Simulation summary

## monoclinic indium vanadate (C2/m, #12), element: H
the filling of voids (r²SCAN) results
moles of H atoms taken up per mole of host formula units: 0.5